crystal  theory  remark  result  lab value
monoclinic HfZrO4(001) [ferroelectric hafnia (100)] on CuBS2(101)  r2SCAN+rVV10 with HSE06 band edges  -  valence-band edge of HfZrO4 above that of CuBS2 -3.12 eV; conduction-band edge of HfZrO4 above that of CuBS2 -0.134 eV  -
NdSe2(100) on RbSmSe2(10-11), fit 2  r2SCAN+rVV10 with HSE06 band edges  4f levels left out  valence-band edge of NdSe2 above that of RbSmSe2 0.835 eV; conduction-band edge of NdSe2 above that of RbSmSe2 -1.23 eV  -
Fd-3m C(100) on Pnma GdAlO3(100)  r2SCAN+rVV10 with HSE06 band edges  4f levels left out  valence-band edge of C above that of GdAlO3 3.49 eV; conduction-band edge of C above that of GdAlO3 1.96 eV  -
Ca2Ge(100) on TlAgTe(001), fit 2  r2SCAN+rVV10 with HSE06 band edges  -  valence-band edge of Ca2Ge above that of TlAgTe 0.886 eV; conduction-band edge of Ca2Ge above that of TlAgTe 0.702 eV  -
F-43m GaP(110) on I4/mmm Sr2TiO4(001), fit 2  r2SCAN+rVV10 with HSE06 band edges  -  valence-band edge of GaP above that of Sr2TiO4 1.50 eV; conduction-band edge of GaP above that of Sr2TiO4 0.174 eV  -
R-3m Ba3P2O8(0001) on R-3m Bi2Te2Se(0001)  r2SCAN+rVV10 with HSE06 band edges  -  valence-band edge of Ba3P2O8 above that of Bi2Te2Se -0.494 eV; conduction-band edge of Ba3P2O8 above that of Bi2Te2Se 6.27 eV  -
Mg3Nb6O11(01-12) on InGaSb2(001) [zincblende (100)]  r2SCAN+rVV10 with HSE06 band edges  -  valence-band edge of Mg3Nb6O11 above that of InGaSb2 -0.523 eV  -
Ca4As2O(101) on RbHoS2(0001)  r2SCAN+rVV10 with HSE06 band edges  4f levels left out  valence-band edge of Ca4As2O above that of RbHoS2 1.80 eV; conduction-band edge of Ca4As2O above that of RbHoS2 0.507 eV  -
TiO2(112) (I41/amd) on SrTiN2(001)  r2SCAN+rVV10 with HSE06 band edges  -  valence-band edge of TiO2 above that of SrTiN2 -3.12 eV; conduction-band edge of TiO2 above that of SrTiN2 -1.44 eV  -
PbS(111) on Li3P(0001)  r2SCAN+rVV10 with HSE06 band edges  -  valence-band edge of PbS above that of Li3P 0.177 eV; conduction-band edge of PbS above that of Li3P -0.665 eV  -
Ca3WO6(001) on CaH2(001), fit 2  r2SCAN+rVV10 with HSE06 band edges  -  valence-band edge of Ca3WO6 above that of CaH2 -1.22 eV; conduction-band edge of Ca3WO6 above that of CaH2 -0.733 eV  -
La2SiO5(100) on Ba2OTe(001)  r2SCAN+rVV10 with HSE06 band edges  -  valence-band edge of La2SiO5 above that of Ba2OTe -2.55 eV; conduction-band edge of La2SiO5 above that of Ba2OTe 1.28 eV  -
CuInS2(110) on Sb2S3(100)  r2SCAN+rVV10 with HSE06 band edges  -  valence-band edge of CuInS2 above that of Sb2S3 0.609 eV; conduction-band edge of CuInS2 above that of Sb2S3 0.0127 eV  -
La3TaO7(110) on AgScSe2(10-10), fit 2  r2SCAN+rVV10 with HSE06 band edges  -  valence-band edge of La3TaO7 above that of AgScSe2 -1.40 eV; conduction-band edge of La3TaO7 above that of AgScSe2 2.18 eV  -
In2Se3(10-10) on La2O2Te(101)  r2SCAN+rVV10 with HSE06 band edges  -  valence-band edge of In2Se3 above that of La2O2Te -1.07 eV; conduction-band edge of In2Se3 above that of La2O2Te -1.83 eV  -
KF(100) on RbSmSe2(0001), fit 2  r2SCAN+rVV10 with HSE06 band edges  4f levels left out  valence-band edge of KF above that of RbSmSe2 -4.92 eV; conduction-band edge of KF above that of RbSmSe2 0.966 eV  -
zinc-blende BN(110) on B6O(01-12)  r2SCAN+rVV10 with HSE06 band edges  -  valence-band edge of BN above that of B6O -2.47 eV; conduction-band edge of BN above that of B6O 0.521 eV  -
SiC(100) (F-43m) on hexagonal CdS(10-10)  r2SCAN+rVV10 with HSE06 band edges  -  valence-band edge of SiC above that of CdS 0.240 eV; conduction-band edge of SiC above that of CdS 0.273 eV  -
WSe2(0001) on hexagonal CdS(0001)A  r2SCAN+rVV10 with HSE06 band edges  -  valence-band edge of WSe2 above that of CdS 0.845 eV; conduction-band edge of WSe2 above that of CdS 0.0691 eV  the interface of WSe2 with CdS (wurtzite): valence band offset 0.6 eV (WSe2's edge is the higher, textured CdS(0001) film on WSe2(0001), photoemission)
CdTe(100) on Te2SO7(010)  r2SCAN+rVV10 with HSE06 band edges  -  valence-band edge of CdTe above that of Te2SO7 4.25 eV; conduction-band edge of CdTe above that of Te2SO7 0.716 eV  -
ScNbO4(010) on Ta2O5(110), fit 2  r2SCAN+rVV10 with HSE06 band edges  -  valence-band edge of ScNbO4 above that of Ta2O5 -0.257 eV; conduction-band edge of ScNbO4 above that of Ta2O5 0.193 eV  -
ZnIn2Se4(100) on Si(100)  r2SCAN+rVV10 with HSE06 band edges  -  valence-band edge of ZnIn2Se4 above that of Si -0.740 eV; conduction-band edge of ZnIn2Se4 above that of Si -0.0398 eV  -
MgSiAs2(110) on SrCO3(100)  r2SCAN+rVV10 with HSE06 band edges  -  valence-band edge of MgSiAs2 above that of SrCO3 2.85 eV; conduction-band edge of MgSiAs2 above that of SrCO3 -1.80 eV  -
AlN(10-10) on CaZn2As2(10-11)  r2SCAN+rVV10 with HSE06 band edges  -  valence-band edge of AlN above that of CaZn2As2 -2.82 eV; conduction-band edge of AlN above that of CaZn2As2 1.61 eV  -